Relaxed structures from a DFT study of the As vacancy at the As core of the Frank partial of vacancy type in GaAs (F-43m)

They can include metastable forms and reference structures, such as a clean host or a free molecule. Learned potentials proposed many of the starting structures, and made any amorphous part.

The defect in the dipole's cell (As307Ga308, charge -1), relaxed in r2SCAN:
615
Lattice="21.3215 -21.2769 -1.8854 20.0624 21.2769 1.9412 0 0 16.0337" pbc="T T T"
Ga 10.282 -3.6 -0.094
As 26.287 -8.579 0.048
Ga 28.537 -7.617 0.031
Ga 7.86 -6.608 0.037
As 21.718 -5.308 0.047
As 28.518 -5.208 0.035
As 14.842 -4.901 0.049
Ga 24.017 -4.539 0.047
Ga 17.201 -4.33 0.034
As 7.914 -4.139 0.024
Ga 3.356 -2.952 0.029
As 24.119 -2.105 0.042
As 17.274 -1.919 0.04
Ga 29.561 -1.702 0.04
Ga 19.58 -1.172 0.046
Ga 26.381 -1.22 0.032
As 3.498 -0.468 0.037
As 19.089 -18.345 0.091
Ga 21.474 -17.58 0.094
As 21.564 -15.117 0.076
Ga 23.92 -14.335 0.074
Ga 16.933 -14.094 0.075
As 23.957 -11.872 0.061
As 16.992 -11.627 0.063
Ga 26.277 -11.037 0.056
Ga 19.34 -10.946 0.064
Ga 12.425 -10.372 0.068
As 19.38 -8.497 0.053
As 12.443 -7.914 0.069
Ga 21.702 -7.752 0.054
As 33.077 -7.513 0.067
Ga 14.808 -7.341 0.052
Ga 35.271 -6.3 0.077
Ga 30.566 -3.89 0.052
As 35.282 -3.762 0.066
Ga 37.635 -2.867 0.065
As 37.705 -0.365 0.052
Ga 29.684 -10.63 2.049
As 8.972 -7.512 2.047
Ga 11.322 -6.894 2.04
As 25.16 -5.313 2.048
As 18.303 -5.178 2.047
As 11.341 -4.398 2.019
Ga 20.617 -4.45 2.048
Ga 27.42 -4.387 2.039
Ga 13.715 -3.893 2.011
As 4.529 -3.806 2.03
Ga 6.926 -3.092 2.039
As 20.702 -2.015 2.046
As 27.746 -1.955 2.038
As 13.649 -1.448 1.968
Ga 23.007 -1.245 2.046
Ga 16.079 -1.048 1.985
As 7.215 -0.57 2.036
As 34.065 -0.313 2.046
Ga 4.822 0.338 2.012
Ga 31.88 0.997 2.034
As 23.003 1.182 2.044
Ga 25.308 1.961 2.038
As 4.919 2.833 2.007
As 32.15 3.485 2.024
Ga 7.305 3.64 2.043
Ga 34.533 4.039 2.024
As 25.304 4.37 2.03
Ga 27.646 4.946 2.024
Ga 20.811 5.293 2.042
As 7.3 6.188 1.976
As 34.639 6.53 2.01
Ga 9.494 7.413 1.971
As 13.984 7.449 2.022
As 27.718 7.381 2.01
As 20.827 7.732 2.008
Ga 30.096 7.891 2.009
Ga 16.223 8.469 2.011
Ga 23.141 8.483 2.008
As 9.555 9.915 1.952
As 30.119 10.351 1.997
As 16.267 10.937 1.988
As 23.177 10.927 1.991
Ga 11.685 11.257 1.972
Ga 25.516 11.62 1.992
Ga 18.571 11.82 1.988
As 25.559 14.068 1.976
As 18.621 14.287 1.972
Ga 20.962 15.091 1.975
As 21.043 17.555 1.963
As 22.653 -18.404 2.106
Ga 17.925 -17.49 2.095
As 25.087 -15.138 2.086
As 18.048 -15.009 2.079
Ga 20.409 -14.277 2.081
Ga 27.426 -14.275 2.085
As 20.472 -11.814 2.067
As 27.459 -11.776 2.069
As 13.54 -11.313 2.061
Ga 22.809 -11.043 2.067
Ga 15.893 -10.698 2.062
As 22.843 -8.586 2.056
As 15.923 -8.246 2.051
As 29.758 -8.165 2.05
Ga 25.153 -7.764 2.054
Ga 18.273 -7.612 2.054
Ga 31.897 -6.811 2.063
As 31.897 -4.296 2.056
Ga 34.057 -2.953 2.06
Ga 38.947 0.449 2.052
As 16.142 1.335 2.08
Ga 18.435 2.085 2.054
As 18.525 4.508 2.056
Ga 13.869 5 2.097
As 11.974 3.478 2.243
As 19.965 20.871 3.948
Ga 12.434 -10.353 4.046
As 12.449 -7.892 4.016
Ga 14.808 -7.303 4.033
As 21.723 -5.309 4.05
As 14.832 -4.853 4.006
Ga 17.194 -4.289 4.038
Ga 3.359 -2.94 4.022
As 24.123 -2.109 4.05
As 17.232 -1.876 4.014
Ga 29.562 -1.7 4.024
Ga 19.551 -1.163 4.029
As 3.509 -0.457 3.994
Ga 1.162 0.398 3.993
As 30.541 0.505 4.042
Ga 35.357 0.512 4.04
As 26.414 1.155 4.048
Ga 21.852 2.02 4.035
As 35.606 3.049 4.033
Ga 3.716 3.663 4.003
As 28.736 4.133 4.045
As 21.919 4.455 4.043
Ga 31.122 4.496 4.039
Ga 24.222 5.203 4.049
As 10.665 6.78 3.999
As 31.204 6.957 4.017
Ga 33.567 7.501 4.016
As 24.269 7.636 4.009
As 17.377 7.673 4.011
Ga 12.782 8.115 4.011
Ga 26.607 8.303 3.993
Ga 19.675 8.535 4.01
As 12.862 10.596 3.985
As 26.645 10.741 3.989
As 19.723 10.996 3.992
Ga 29.018 11.297 3.998
Ga 15.089 11.705 3.985
Ga 22.053 11.789 3.992
As 15.136 14.201 3.969
As 22.119 14.252 3.979
Ga 24.476 14.994 3.982
Ga 17.451 15.103 3.971
As 17.498 17.579 3.957
Ga 19.866 18.392 3.96
As 19.09 -18.346 4.104
Ga 21.474 -17.583 4.112
As 21.561 -15.119 4.092
Ga 23.914 -14.337 4.094
Ga 16.933 -14.099 4.079
As 23.953 -11.873 4.077
As 16.995 -11.632 4.062
Ga 26.267 -11.031 4.076
Ga 19.343 -10.947 4.068
As 26.283 -8.573 4.065
As 19.384 -8.498 4.055
Ga 21.707 -7.753 4.059
Ga 28.521 -7.587 4.056
As 33.072 -7.479 4.076
Ga 7.902 -6.534 4.05
Ga 35.271 -6.283 4.078
As 28.508 -5.186 4.052
Ga 24.023 -4.543 4.053
As 7.995 -4.038 4.056
Ga 30.567 -3.887 4.058
As 35.281 -3.75 4.065
Ga 10.375 -3.404 4.107
Ga 37.636 -2.861 4.071
Ga 26.388 -1.227 4.052
As 37.706 -0.361 4.056
Ga 13.068 -0.161 4.125
Ga 8.378 0.309 4.131
As 19.552 1.265 4.059
Ga 14.735 1.812 4.086
As 8.54 2.884 4.06
As 15.048 4.273 4.093
Ga 17.31 5.209 4.055
Ga 10.799 4.258 4.204
As 10.581 -0.913 4.717
Ga 28.624 1.841 4.799
Ga 9.448 7.53 5.928
As 15.919 -8.254 6.026
As 8.981 -7.525 6.047
Ga 11.359 -7.016 6.036
As 18.298 -5.186 6.036
As 11.426 -4.577 6.004
Ga 20.612 -4.455 6.048
Ga 13.769 -3.965 6.036
As 4.498 -3.809 6.03
Ga 6.867 -3.077 6.035
As 20.676 -2.023 6.037
As 13.892 -1.536 6.048
Ga 22.987 -1.255 6.045
As 6.978 -0.54 6.021
Ga 4.686 0.371 6.017
Ga 31.939 0.877 6.043
As 22.952 1.173 6.035
Ga 25.23 1.92 6.036
As 4.905 2.855 6.018
As 32.148 3.423 6.031
Ga 7.304 3.688 6.029
Ga 34.519 4.029 6.035
As 25.348 4.351 6.031
Ga 27.674 5.079 6.027
Ga 20.797 5.295 6.04
As 7.287 6.23 5.985
As 34.638 6.521 6.023
As 13.989 7.457 6.004
As 27.707 7.479 6.014
As 20.848 7.737 6.007
Ga 30.102 7.912 6.014
Ga 16.228 8.474 6.004
Ga 23.161 8.501 6.008
As 9.523 10.009 5.956
As 30.131 10.37 6.001
As 16.272 10.943 5.988
As 23.197 10.947 5.995
Ga 11.674 11.303 5.969
Ga 25.544 11.635 5.996
Ga 18.576 11.825 5.99
As 25.599 14.099 5.986
As 18.624 14.292 5.976
Ga 20.966 15.097 5.977
As 21.047 17.561 5.963
As 22.663 -18.403 6.126
Ga 17.92 -17.491 6.104
As 25.092 -15.136 6.11
As 18.044 -15.01 6.087
Ga 20.404 -14.276 6.091
Ga 27.435 -14.279 6.11
As 20.47 -11.813 6.075
As 27.457 -11.774 6.091
As 13.53 -11.291 6.062
Ga 22.805 -11.041 6.079
Ga 15.89 -10.703 6.055
Ga 29.666 -10.597 6.067
As 22.843 -8.583 6.065
As 29.75 -8.139 6.072
Ga 25.152 -7.758 6.069
Ga 18.269 -7.618 6.051
Ga 31.892 -6.791 6.077
As 25.163 -5.309 6.059
Ga 27.423 -4.382 6.063
As 31.892 -4.277 6.071
Ga 34.071 -2.962 6.07
As 27.77 -1.953 6.053
Ga 16.243 -1.05 6.098
As 34.127 -0.341 6.055
Ga 38.955 0.448 6.061
As 16.111 1.343 6.113
Ga 18.417 2.096 6.071
As 18.501 4.518 6.066
Ga 13.871 5.008 6.088
As 11.961 3.501 6.223
As 10.428 -1.083 7.258
Ga 28.625 1.843 7.27
Ga 10.298 -3.533 7.901
Ga 8.356 0.28 7.928
As 10.647 6.901 7.919
Ga 14.82 -7.378 8.034
Ga 7.874 -6.588 8.044
As 14.865 -4.952 8.011
As 7.935 -4.112 8.017
Ga 3.361 -2.94 8.036
As 24.127 -2.106 8.045
Ga 26.39 -1.221 8.041
Ga 12.763 -0.598 8.033
As 3.505 -0.456 8.041
Ga 1.16 0.4 8.031
As 30.537 0.508 8.042
As 19.607 1.246 8.037
As 26.417 1.16 8.028
Ga 21.893 2.019 8.05
As 8.559 2.88 8.033
As 35.604 3.045 8.041
Ga 3.732 3.665 8.023
As 28.737 4.138 8.013
As 21.928 4.454 8.034
Ga 31.123 4.497 8.019
Ga 24.228 5.205 8.015
As 31.204 6.96 8.017
Ga 33.563 7.516 8.018
As 24.266 7.638 8.017
As 17.442 7.761 8.004
Ga 12.805 8.168 7.979
Ga 26.605 8.3 8.033
Ga 19.733 8.579 8.006
As 12.867 10.635 7.972
As 26.64 10.737 8.01
As 19.748 11.029 7.994
Ga 29.011 11.29 8.002
Ga 15.101 11.728 7.982
Ga 22.072 11.806 7.997
As 15.14 14.221 7.972
As 22.123 14.263 7.983
Ga 24.474 14.996 7.982
Ga 17.458 15.115 7.975
As 17.503 17.59 7.963
Ga 19.877 18.4 7.966
As 19.991 20.879 7.954
As 19.084 -18.345 8.113
Ga 21.467 -17.58 8.119
As 21.556 -15.116 8.102
Ga 23.908 -14.331 8.105
Ga 16.932 -14.095 8.085
As 23.949 -11.868 8.09
As 16.993 -11.631 8.063
Ga 26.265 -11.025 8.092
Ga 19.34 -10.948 8.074
Ga 12.423 -10.369 8.073
As 26.281 -8.569 8.081
As 19.381 -8.5 8.056
As 12.444 -7.909 8.064
Ga 21.704 -7.754 8.065
Ga 28.526 -7.595 8.09
As 33.072 -7.479 8.084
Ga 35.274 -6.284 8.091
As 21.723 -5.31 8.051
As 28.509 -5.191 8.078
Ga 24.022 -4.54 8.059
Ga 17.216 -4.348 8.056
Ga 30.566 -3.888 8.083
As 35.281 -3.751 8.082
Ga 37.637 -2.861 8.081
As 17.304 -1.94 8.084
Ga 29.562 -1.698 8.068
Ga 19.603 -1.182 8.069
As 37.706 -0.362 8.069
Ga 35.356 0.509 8.068
Ga 10.726 4.392 8.114
As 15.114 4.482 8.12
Ga 17.381 5.328 8.076
Ga 15.014 2.078 8.195
As 12.647 1.717 8.835
Ga 9.459 7.56 9.901
As 15.93 -8.281 10.044
Ga 11.309 -6.936 10.043
As 11.328 -4.451 10.015
Ga 13.747 -4.138 10.018
As 4.51 -3.821 10.039
Ga 6.901 -3.141 10.028
As 13.752 -1.749 9.989
As 7.175 -0.63 9.996
Ga 4.811 0.33 10.025
As 23.035 1.179 10.045
Ga 25.33 1.964 10.046
As 4.954 2.83 10.034
As 32.148 3.485 10.041
Ga 7.365 3.624 10.038
Ga 34.531 4.038 10.042
As 25.311 4.373 10.037
As 18.555 4.514 10.049
Ga 27.651 4.948 10.036
Ga 20.838 5.304 10.04
As 7.33 6.197 9.998
As 34.638 6.528 10.025
As 27.719 7.383 10.022
As 14.081 7.629 9.979
As 20.845 7.745 10.022
Ga 30.096 7.89 10.022
Ga 23.157 8.493 10.021
Ga 16.327 8.561 10.002
As 9.52 10.021 9.962
As 30.119 10.35 10.007
As 23.189 10.939 10.005
As 16.303 11.006 9.991
Ga 11.683 11.304 9.971
Ga 25.528 11.633 10.005
Ga 18.606 11.857 9.995
As 25.572 14.083 9.989
As 18.637 14.315 9.983
Ga 20.977 15.108 9.985
As 21.05 17.569 9.975
As 22.662 -18.407 10.123
Ga 17.918 -17.488 10.114
As 25.097 -15.145 10.106
As 18.04 -15.006 10.097
Ga 20.4 -14.274 10.101
Ga 27.442 -14.288 10.095
As 20.463 -11.811 10.085
As 27.461 -11.787 10.096
As 13.536 -11.318 10.069
Ga 22.798 -11.038 10.09
Ga 15.895 -10.722 10.068
Ga 29.692 -10.656 10.11
As 22.835 -8.581 10.076
As 29.762 -8.185 10.098
Ga 25.143 -7.755 10.081
Ga 18.278 -7.639 10.065
As 8.957 -7.538 10.055
Ga 31.899 -6.819 10.098
As 25.154 -5.306 10.071
As 18.323 -5.211 10.054
Ga 20.632 -4.465 10.06
Ga 27.413 -4.376 10.077
As 31.897 -4.302 10.085
Ga 34.058 -2.956 10.082
As 20.739 -2.032 10.054
As 27.743 -1.946 10.067
Ga 23.035 -1.248 10.058
Ga 16.129 -1.106 10.056
As 34.063 -0.314 10.065
Ga 38.945 0.449 10.071
Ga 31.877 0.998 10.052
As 16.309 1.284 10.066
Ga 18.566 2.084 10.056
Ga 13.995 5.233 10.141
As 11.569 4.734 10.562
As 12.82 1.45 11.318
As 10.833 6.83 11.771
As 12.445 -7.925 12.028
As 14.874 -4.991 12.022
Ga 3.352 -2.955 12.038
As 17.31 -1.944 12.022
Ga 29.561 -1.702 12.047
Ga 19.612 -1.185 12.04
Ga 12.722 -0.851 12.02
As 3.498 -0.472 12.005
Ga 1.156 0.395 12.011
Ga 21.919 2.019 12.046
Ga 15.115 2.087 11.991
Ga 3.732 3.654 12.019
As 21.938 4.455 12.047
As 31.199 6.954 12.032
Ga 33.562 7.497 12.029
As 24.268 7.635 12.027
As 17.431 7.763 12.027
Ga 12.883 8.23 11.969
Ga 26.605 8.296 12.008
Ga 19.726 8.58 12.03
As 12.886 10.67 11.983
As 26.637 10.73 12.003
As 19.743 11.029 12.007
Ga 29.01 11.277 12.009
Ga 15.122 11.742 11.997
Ga 22.068 11.801 12.008
As 15.147 14.225 11.983
As 22.118 14.258 11.993
Ga 24.472 14.984 11.996
Ga 17.462 15.116 11.986
As 17.502 17.588 11.973
Ga 19.87 18.396 11.975
As 19.966 20.874 11.962
As 19.088 -18.346 12.119
Ga 21.472 -17.584 12.125
As 21.56 -15.119 12.106
Ga 23.915 -14.338 12.107
Ga 16.927 -14.097 12.1
As 23.949 -11.873 12.094
As 16.986 -11.631 12.086
Ga 19.336 -10.952 12.089
Ga 26.265 -11.034 12.094
Ga 12.426 -10.376 12.059
As 26.279 -8.575 12.084
As 19.379 -8.505 12.078
Ga 21.7 -7.755 12.081
Ga 28.523 -7.6 12.092
As 33.081 -7.516 12.099
Ga 14.825 -7.408 12.053
Ga 7.853 -6.62 12.063
Ga 35.275 -6.298 12.103
As 21.721 -5.311 12.074
As 28.508 -5.196 12.081
Ga 24.018 -4.539 12.076
Ga 17.218 -4.355 12.051
As 7.901 -4.15 12.057
Ga 30.564 -3.892 12.086
As 35.283 -3.761 12.084
Ga 10.277 -3.642 12.133
Ga 37.637 -2.865 12.091
As 24.127 -2.106 12.075
Ga 26.386 -1.219 12.075
As 37.704 -0.364 12.074
Ga 8.234 0.104 12.127
As 30.537 0.504 12.061
Ga 35.354 0.509 12.06
As 19.641 1.244 12.058
As 26.407 1.162 12.074
As 8.551 2.603 12.059
As 35.601 3.048 12.052
As 28.732 4.13 12.063
As 15.201 4.476 12.081
Ga 31.117 4.494 12.057
Ga 24.235 5.204 12.059
Ga 17.46 5.33 12.056
Ga 11.054 2.955 12.151
As 10.357 -1.224 12.753
Ga 28.62 1.838 12.824
As 13.941 -1.711 13.935
Ga 9.566 7.246 13.947
As 9.606 9.81 13.927
As 11.418 -4.663 14.044
Ga 13.783 -4.112 14.02
Ga 16.265 -1.08 14.028
Ga 4.662 0.338 14.036
As 16.207 1.318 14.03
Ga 18.499 2.085 14.038
As 4.936 2.82 14.015
As 32.144 3.422 14.05
Ga 7.363 3.593 14.045
Ga 27.668 5.074 14.047
As 7.323 6.136 13.961
As 34.633 6.522 14.04
As 13.973 7.472 14.007
As 27.7 7.472 14.033
As 20.845 7.735 14.034
Ga 30.095 7.902 14.032
Ga 16.232 8.479 14.029
Ga 23.156 8.488 14.032
As 30.121 10.356 14.018
As 16.271 10.947 14.007
As 23.18 10.929 14.016
Ga 11.692 11.25 14.001
Ga 25.523 11.599 14.015
Ga 18.578 11.826 14.009
As 25.556 14.051 14.003
As 18.621 14.292 13.994
Ga 20.962 15.092 13.995
As 21.04 17.555 13.98
As 22.667 -18.407 14.129
Ga 17.92 -17.489 14.12
As 25.11 -15.147 14.106
As 18.042 -15.007 14.106
Ga 20.403 -14.276 14.107
Ga 27.466 -14.305 14.1
As 20.466 -11.813 14.095
As 27.475 -11.804 14.083
As 13.526 -11.295 14.084
Ga 22.801 -11.041 14.095
Ga 15.887 -10.71 14.093
Ga 29.733 -10.728 14.059
As 22.837 -8.583 14.085
As 15.916 -8.264 14.084
As 29.781 -8.235 14.066
Ga 25.146 -7.758 14.085
As 8.963 -7.555 14.068
Ga 18.267 -7.631 14.079
Ga 11.351 -7.083 14.062
Ga 31.898 -6.828 14.095
As 25.158 -5.307 14.079
As 18.303 -5.201 14.07
Ga 20.614 -4.46 14.075
Ga 27.416 -4.375 14.079
As 31.899 -4.304 14.086
As 4.467 -3.843 14.051
Ga 6.836 -3.16 14.065
Ga 34.072 -2.974 14.088
As 20.688 -2.028 14.07
As 27.761 -1.947 14.075
Ga 22.993 -1.253 14.072
As 6.925 -0.636 14.077
As 34.124 -0.346 14.073
Ga 38.953 0.446 14.079
Ga 31.937 0.877 14.062
As 22.951 1.174 14.077
Ga 25.228 1.922 14.069
Ga 34.515 4.03 14.053
As 25.341 4.352 14.054
As 18.551 4.515 14.066
Ga 14.021 5.024 14.114
Ga 20.834 5.293 14.054
As 12.053 3.47 14.331
As 10.386 -1.196 15.27
Ga 28.622 1.841 15.297
Ga 12.775 -0.663 15.757
Ga 8.329 0.227 15.954
Ga 1.157 0.395 16.05
As 12.73 1.726 15.963
Ga 3.741 3.654 16.019
As 28.733 4.138 16.034
Ga 31.12 4.497 16.039
Ga 24.22 5.196 16.042
As 10.706 6.697 16.016
As 31.2 6.958 16.036
Ga 33.56 7.514 16.038
As 24.258 7.627 16.041
As 17.419 7.762 16.037
Ga 12.81 8.084 16.039
Ga 19.713 8.576 16.032
As 12.869 10.572 16.008
As 26.627 10.719 16.031
As 19.734 11.022 16.017
Ga 28.999 11.267 16.024
Ga 15.093 11.699 16.012
Ga 22.058 11.792 16.018
As 15.138 14.199 15.996
As 22.103 14.246 16.004
Ga 24.452 14.966 16.002
Ga 17.454 15.102 15.998
As 17.502 17.58 15.984
Ga 19.875 18.393 15.987
As 19.988 20.873 15.973
As 30.537 0.505 16.06
Ga 35.356 0.509 16.083
As 26.412 1.161 16.058
As 19.561 1.256 16.08
Ga 21.858 2.016 16.085
Ga 15.111 2.094 16.055
As 8.529 2.813 16.076
As 35.604 3.046 16.057
As 15.205 4.488 16.137
As 21.919 4.45 16.068
Ga 17.445 5.336 16.076
Ga 26.596 8.286 16.055
Ga 10.736 4.18 16.296
